Simulation summary

MACE-MPA-0 (machine-learned potential) gives Mg6SSe4Te (P3m1) a volume of 27.6 Å³ per atom.
GGA-PBEsol gives ZrAgAl (P6̄2m, hexagonal) a calculated band gap of 0.00 eV.
GGA-PBEsol predicts that CuGaSi2O6 (R3) (at 20 GPa) (remark: doubtful) has a hole mass (harmonic mean over directions) of 3.791 m_e.
r²SCAN gives Ca₄Ag₃Ge (R3̄m, rhombohedral) an energy of formation of -0.41 eV per atom.
r²SCAN predicts that Hf₂W₂C₃ (C2/m, monoclinic) has a density of 14.27 g/cm³, a mean distance to the nearest neighbour of 2.140 Å, a lattice constant a of 10.72 Å, a lattice constant b of 3.166 Å, a lattice constant c of 5.420 Å and a β of the conventional cell of 105.7 °.
r²SCAN predicts that Nb₂Sn₃Pb (Fdd2, orthorhombic) has a volume of 23.0 Å³ per atom.
r²SCAN gives double perovskite barium iron molybdenum oxide (-2.4% biaxial (110) strain at constant perpendicular cell length) a mean distance to the nearest neighbour of 2.113 Å, a shortest distance from Mo to its first shell of neighbours of 1.930 Å and a longest distance from Mo to its first shell of neighbours of 1.941 Å.
TPSSh predicts that MgMnSe2 (P-4m2) has a net moment of 1.25 μB per atom.
r²SCAN gives FeBi₂O₆ (Pnnm, orthorhombic) a longest distance from Bi to its first shell of neighbours of 2.293 Å.
r²SCAN predicts that HfZr2PdNi3Sb4 (Pm) (+0.8% biaxial strain in the (001) plane) has a longest distance from Hf to its first shell of neighbours of 3.294 Å and a strain normal to the (001) plane of -0.675 %.
MACE-MPA-0 (machine-learned potential) predicts that SrAl₂ZrO₆ (R32, rhombohedral) (remark: without LO-TO splitting) has a top optical phonon of 766 cm⁻¹.
r²SCAN predicts that higher manganese silicide Mn₄Si₇ (uniaxial strain ε = +0.8% along [001]) (remark: without LO-TO splitting) has a top optical phonon of 546 cm⁻¹.
GGA-PBEsol gives Ni3Ir2Co5 (P3m1) (on the lattice of Ru3Ir2Co5) a mean distance to the nearest neighbour of 2.509 Å and a mean distance from the Ni site to its 12 nearest neighbours of 2.589 Å.
r²SCAN predicts that Mn₃Ni₅ (Cmmm, orthorhombic) (+2% axial strain along [010] at fixed cross-section) has a net moment of 1.81 μB per atom.
GGA-PBEsol gives In₅N₃PAs (R3m, rhombohedral) an energy of formation of 0.08 eV per atom.
GGA-PBEsol predicts that CoPt₆Sn (P4/mmm, tetragonal) has a volume of 15.1 Å³ per atom.